We ran r2SCAN on P on Si's site next to P on Si's site in β-Si3N4 [P63/m] (net spin 0 μB at charge +2 and 1 μB at charge +1) (remark: one charge is never the lowest (negative U); the pair isn't bound at some charges; such values missed their lab check) and found that its Franck–Condon shift d_FC in charge state +2, from the geometry of charge state +1 is 1.98 eV, its Huang–Rhys factor on the q = +2 potential energy surface, starting from the q = +1 structure is 30, its effective phonon energy ħΩ in charge state +2, along the +2/+1 configuration coordinate is 61 meV, its Franck–Condon shift d_FC in charge state +1, from the geometry of charge state +2 is 1.08 eV, its Huang–Rhys factor on the q = +1 potential energy surface, starting from the q = +2 structure is 20 and its effective phonon energy ħΩ in charge state +1, along the +2/+1 configuration coordinate is 47 meV.
We ran PBEsol ΔSCF on r2SCAN+rVV10 geometries on an O atom (bonded to H and C; donating an H bond to F) of intact adsorbed HCOOH on fluorinated wurtzite-phase ZnO(10-10) carrying 11.9 F/nm² (coverage = 0.75/nm2) (remark: its lab check passed, but had no case like this; the surface is metastable, as it has a lower form; at best metastable, as a reacted form is lower) and found that its O 1s binding energy (referenced to the vacuum level of the adsorbate-free surface, calibrated to one measured line) is 540.29 eV and its binding energy offset of the oxygen 1s photoemission peak from the substrate's own peak is 3.10 eV.
When interstitial O at the coincidence interface of Si-terminated CoSi2(111) with N-terminated WC-type TaN(0001) (one solute atom per 0.86 nm², matched at 7:12 surface cells, rotated by 10.9°, TaN strained by -2.2% and -2.2%) is calculated with PBEsol (remark: not checked against measurements; an idealized interface, with no sites tried inside the TaN; a lower structure may exist; the clean interface may be only metastable), the segregation energy at the most stable site, relative to an interstitial site in bulk CoSi2 (negative = favourable) is -1.78 eV.
When the transition state for diffusion of N into the Si/Ti-terminated C54-TiSi2(131) surface (axes a < b < c, the most weakly bound atom of an adsorbed layer of 9.5 N atoms/nm² (7 per cell), with the others left on the surface, between its most stable site on the surface and that up to 2.15 Å deep) is calculated with rev-vdW-DF2 (remark: the layer reconstructs the surface, and other reconstructions may be lower), the smaller of the two nitrogen normal-mode frequencies transverse to the reaction path with the host immobilized is 523 cm-1 and the higher frequency of the two N modes orthogonal to the reaction coordinate in a rigid host is 642 cm-1.
When a surface Ru atom (bonded to H, O and 9 Ru; 1.1 Å below the adsorbate-free surface's top heavy atom) beside the adsorbed product of the step MeOH → OMe* + H* (MeOH dissociates at a bond to H) on O-precovered Ru(0001) (0.25 ML, hcp sites, 2×2) (coverage = 0.99/nm2) is calculated with r2SCAN on r2SCAN+rVV10 geometries (remark: the product may have lower forms), the ground-state QTAIM charge of Ru is 0.27 e and the QTAIM charge of Ru in the presence of the core hole, including the hole's charge is -0.05 e.
When Zn in bcc Mo (at the Σ3 (110) twist GB) (on Mo sites, solute coverage 4.75 atoms/nm²) is calculated with r2SCAN + Landauer transport (remark: this method missed its lab check on pure metals' clean boundaries; may not be converged), the solute-induced increase in specific grain boundary resistance is 0.309 fΩ m², the Sharvin-corrected specific resistance is 1.07 fΩ m², the ⟨R⟩, average electron reflection probability is 55.3 % and the Landauer conductance per unit area is 0.5173 ×10¹⁵ S/m².
We ran HSE06//r2SCAN+rVV10 on the reaction HCl(g) → Cl(surface) + 1/2 H2(g) on initially bare 4H-SiC(11-20), after adsorbing 3.7 Cl per nm² (1.07 nm² cell) (remark: r2SCAN+rVV10 missed its lab check on metals) and found that its coverage-averaged reaction energy, 0 → this coverage is -1.13 eV.
When H3PO4-promoted cleavage of the Si-O bond of Si(OH)3-OPO(OH)2 by water in aqueous solution (cluster model of phosphosilicate glass) (3 extra explicit H2O, [etchant] = 1 M, associative pathway) is calculated with r2SCAN-D4/SMD//B3LYP-D4 (remark: this method missed its lab check), the G_rel of the reactant complex (RC) at 25 °C, with the infinitely separated reactants set to zero is -29.2 kJ mol⁻¹ and the product-complex free energy at 25 °C, referenced to the free reactants is -20.8 kJ mol⁻¹.
We ran r2SCAN on C substituting for Si at the Σ5 (210)[001] symmetric tilt grain boundary in diamond-cubic Si (substituting for Si on the boundary plane, charge 0, one solute atom per 0.99 nm²) (remark: not checked against measurements) and found that its energy change on moving the solute from a substitutional site in bulk Si to the segregation site is 0.06 eV.
When parallel-stacked bilayer PtS2 sliding from AbC AbC to AbC BcA (sites labeled bottom to top, uppercase for anions and lowercase for cations) is calculated with optB86b-vdW (remark: not checked against measurements), the peak interlayer shear stress out of AbC AbC stacking is 1129 MPa.
When InAlP2 (P-4m2) at a substitutional Zn doping level of 1.4×10²¹/cm³ (12.5% of Al positions) (ordered alloy, periodic dopants in charge state q = 0, undoped lattice parameters from r2SCAN, w/o SOC) is calculated with LAK on r2SCAN geometries (remark: not checked against measurements), the VBM shift upon doping, with host-core alignment is 0.139 eV, the valence-band-edge spectral weight after doping is 95 %, the VBM weight on Zn is 2.8 %, the ΔE_CBM (doped minus undoped, host cores aligned) is 0.124 eV, the CBM spectral weight is 98 % and the fraction of the conduction band edge state on zinc is 1.7 %.
We ran rev-vdW-DF2//r2SCAN+rVV10 on the reaction Sn(NMe2)2* + F* + Ga(NMe2)3(g) → Sn(NMe2)3* + GaF(NMe2)2(g) at a top Sn atom (originally bonded to 6 F) on SnF4 surface with (001) orientation (surface unit cell of 1.65 nm²) (remark: not checked against measurements; a state may be metastable) and found that its reaction energy for uptake of the ligand is -0.26 eV.
We ran HSE06-D3(BJ)//r2SCAN+rVV10 on the reaction O-H* + ZrCl4 → O-ZrCl3* + HCl (first ligand exchange) on α-Al2O3(0001) hydroxylated to 5.1 terminal OH/nm² and 5.1 bridging OH/nm² (1.37 nm² surface cell) (remark: r2SCAN+rVV10 missed its lab check on barriers) and found that its E_TS relative to the separated reactants is -0.89 eV and its reverse energy barrier from the product state before desorption is 0.21 eV.
We ran HSE06-D3(BJ) on the band of the O-H stretch of hydrogen-bonded OH bonded to Hf and Si (one mode per cell) at the reacting site before the step O-HfCl3* + H2O2 → O-HfCl2(OOH)* + HCl (earlier: HfCl4 binds at O-H and loses Cl as HCl) on (101) surface of α-cristobalite SiO2 with 4.9 Q³ silanols/nm² (1.6 nm² supercell) (remark: such values missed their lab check in r2SCAN+rVV10) and found that its harmonic normal-mode frequency is 3656 cm-1.
We ran ωB97M-V/SMD//B3LYP-D4 on the intermediate in the aqueous cleavage of the Si-O bond of Si(OH)3-OAs(OH)2 (a cluster model of arsenic-doped oxide) by H2PO4⁻ (3 further explicit waters, etchant at 1 mol/L, associative path; at this point: adduct) and found that its Wiberg bond index of the Si–O bond to the leaving group is 0.57, its IAO partial charge of the central Si is 1.84 e and its IAO atomic charge on the departing O atom is -0.97 e.
We ran r2SCAN+rVV10 on a Zr atom (in C7H10NZr; bonded to N and 6 C, and to 2 O of the surface) of the adsorbed product of the step O-Zr(C5H5)(NMe2)2* → O-Zr(C5H5)(NMeCH2)* + HNMe2 (earlier: ZrCp(NMe2)3 binds at O-H and loses NMe2 as HNMe2) on hydroxylated monoclinic ZrO2(-111), with 4.5 bridging OH per nm² (coverage 0.75 per nm²) (remark: the product may have lower forms) and found that its bond distance R(Zr–N) is 2.20 Å, its minimum Zr–C bond length is 2.22 Å, its longest Zr–C bond is 2.58 Å, its minimum Zr–O bond distance to the substrate is 1.98 Å, its d_max(Zr–O_surf) is 2.12 Å and its vertical offset Δz from the highest non-H atom of the pre-adsorption surface is 1.2 Å.